DFT results

## InAlO3 [No. 194], biaxially strained by +1% in the (10-10) plane
DFT-r2SCAN results
remark: without LO-TO splitting
top zone-centre optical mode: 761 cm-1

## ScCdInO4 [R3m]
DFT-PBE results
calculated minimum direct band gap: 1.233 eV